DFT results

We ran r²SCAN on MoMnPt6 in P4/mmm and found that its Mo 4d electron count per atom (filled states) is 5.1, its occupied Mo 4d band center relative to the Fermi level is -3.60 eV, its Mn 3d electron count per atom (filled states) is 5.4, its occupied Mn 3d band center relative to the Fermi level is -3.13 eV, its Pt 5d electron count per atom (filled states) is 8.9 and its occupied Pt 5d band center relative to the Fermi level is -3.80 eV. We ran r²SCAN+U shifted to the HSE06 gap on trigonal HgInUBr6 in P-31c, No. 163 and found that its refractive index for 589 nm light polarised normal to the c axis is 1.76 and its c-axis refractive index at 589 nm is 1.96. When cubic ScCoCuGa in F-43m, No. 216 is calculated with r²SCAN, the Sc 3d electron count per atom (filled states) is 2.1, the occupied Sc 3d band center relative to the Fermi level is -2.27 eV, the Co 3d electron count per atom (filled states) is 7.8, the occupied Co 3d band center relative to the Fermi level is -2.29 eV, the Cu 3d electron count per atom (filled states) is 9.7 and the occupied Cu 3d band center relative to the Fermi level is -3.64 eV. We ran r²SCAN+rVV10 on cubic Cs2CaPuCl6 in Fm-3m, No. 225 and found that its spontaneous magnetization is 0.21 T. When tetragonal SrHfTaIr2 in I-4m2, No. 119 is calculated with r²SCAN, the bare Drude plasma energy is 3.10 eV, the lowest plasmon energy is 13.76 eV, the α_s (opaque sample) is 51 %, the T_vis of a 10 nm film is 35 %, the hyperbolic bandwidth is 0.00 eV and the mean ε2 over 800–2500 nm (interband only, no Drude term) is 28. We ran r²SCAN on ErCr4Al8 in I4/mmm (remark: metallic, and in good metals electrons carry most of the heat) and found that its B/G is 1.14, its longitudinal sound velocity is 6.75 km s⁻¹, its transverse acoustic velocity is 4.29 km s⁻¹, its Debye sound velocity v_D is 4.72 km s⁻¹, its Debye temp. is 557 K and its minimum lattice thermal conductivity κ_min is 1.3 W m⁻¹ K⁻¹. We ran HSE06 on orthorhombic LiAm2O3 in Immm, No. 71 and found that its calculated E_gap is 0.00 eV. We ran r²SCAN+U on monoclinic Na2NiMnO4 in P2/m, No. 10 and found that its Mn NQCC (absolute value) is 48.5 MHz and its position of the highest-frequency peak in the manganese NQR spectrum is 14.2 MHz. When monoclinic Na4LiCl5 in C2/m, No. 12 is calculated with r²SCAN, the energy above the ground-state hull is 11 meV atom⁻¹, the energy of cohesion is 3.32 eV per atom and the crystallographic density D_x is 2.18 g/cm3. When monoclinic ZrTi3Rh6 in P2_1/m, No. 11 is calculated with r²SCAN, the N_4d(E_F) of Zr in states/(eV·Zr atom) is 0.37, the N_3d(E_F) of Ti in states/(eV·Ti atom) is 0.53 and the N_4d(E_F) of Rh in states/(eV·Rh atom) is 0.44. When tetragonal Ru2PdAl3 in P4/mmm, No. 123 is calculated with r²SCAN, the ε″ (interband, 0.5 eV) is 41, the ε″ (interband, 0.75 eV) is 40, the ε″ (interband, 1 eV) is 23, the ε″ (interband, 1.25 eV) is 12, the ε″ (interband, 1.5 eV) is 8.2 and the ε″ (interband, 2 eV) is 9.1. We ran r²SCAN on hexagonal AgTiS2 in P6_3/mmc, No. 194 and found that its ε″ (interband, 3 eV) is 3.8 and its ε″ (interband, 5 eV) is 7.1. We ran r²SCAN on orthorhombic CaYAu2Ga4 in Amm2, No. 38 and found that its elastic shear modulus is 53.7 GPa, its E is 134 GPa, its Poisson ratio (ν) is 0.25, its crystallographic density D_x is 8.67 g/cm3, its modulus of hydrostatic compression is 88.6 GPa and its universal anisotropy index A^U is 0.30. When monoclinic YFeCrO5 in P2_1/c, No. 14 is calculated with HSE06, the size of the largest magnetic moment inside any iron atomic sphere is 3.87 μ_B, the size of the largest magnetic moment inside any chromium atomic sphere is 1.63 μ_B and the size of the largest magnetic moment inside any oxygen atomic sphere is 0.23 μ_B. We ran r²SCAN on hexagonal CaRh3B2 in P6/mmm, No. 191 and found that its resistivity × MFP, worst axis is 27.7 ×10⁻¹⁶ Ω m². When orthorhombic TiCoIn in Cmcm, No. 63 is calculated with r²SCAN, the calculated E_gap is 0.00 eV. We ran r²SCAN on rhombohedral La2MgAl3 in R-3m, No. 166 and found that its ⟨q_Bader⟩(La) is 1.04 e, its ⟨q_Bader⟩(Mg) is 1.34 e and its ⟨q_Bader⟩(Al) is -1.14 e. When orthorhombic SrAuAl2 in Cmcm, No. 63 is calculated with r²SCAN, the absorption cross section per particle volume (C_abs/V) for a small sphere immersed in water, 400 to 700 nm is 19 μm²/μm³ and the absorption cross section per particle volume (C_abs/V) for a small sphere immersed in water, 700 to 1350 nm is 7.2 μm²/μm³. We ran r²SCAN on CuGa5 in I4/mcm and found that its bulk modulus B_0 is 75 GPa. We ran r²SCAN on tetragonal SrCu2Sn2 in I4/mmm, No. 139 and found that its real relative permittivity (n² − k²) at 633 nm is 5.5 and its imaginary part of the dielectric function at 633 nm is 11. When monoclinic CsWOBr4 in C2, No. 5 is calculated with r²SCAN+U+rVV10, the Cs 5p electron count per atom (filled states) is 6.0, the Cs 5p-band center vs. VBM (occupied states) is -7.29 eV, the W 5d electron count per atom (filled states) is 3.7, the W 5d-band center vs. VBM (occupied states) is -3.88 eV, the O 2p electron count per atom (filled states) is 4.7 and the O 2p-band center vs. VBM (occupied states) is -4.76 eV. When RbSrSnSe3 in Cmcm is calculated with r²SCAN+rVV10, the N_4d(E_F) of Sr in states/(eV·Sr atom) is 0.010, the N_5s(E_F) of Sn in states/(eV·Sn atom) is 0.11, the N_5p(E_F) of Sn in states/(eV·Sn atom) is 0.080 and the N_4p(E_F) of Se in states/(eV·Se atom) is 0.069. We ran r²SCAN on monoclinic SnNbF6 in C2/m, No. 12 and found that its Nb–F nearest-neighbor distance is 1.98 angstrom and its Sn–F nearest-neighbor distance is 2.39 angstrom. When Os-189 Moessbauer spectrometry of cubic LiNbOsGe in F-43m, No. 216 is calculated with r²SCAN, the Os IS (vs. 189Ir source) is -0.34 mm/s and the Os quadrupole coupling constant is 0.00 mm/s.